Simulation summary

Q: What does ωB97X-D3(BJ) give for gaseous SnF2(NH2)2⁺ (doublet, cation of: diamidodifluorotin)?
A: The Hirshfeld spin population per amido ligand (lowest value) is 0.00 and the max Hirshfeld ρ_spin (one NH2 ligand) is 0.96.

Q: What does HSE06 give for substitutional Mn on the Hf site (Mn_Hf) in HZO (Pc, monoclinic) (μ_tot(q = 0) = 3 μB, μ_tot(q = -1) = 4 μB)?
A: The ΔQ (0/-1) is 2.88 amu^½ Å and the maximum displacement of any atom between the q = 0 and q = -1 geometries is 0.35 Å.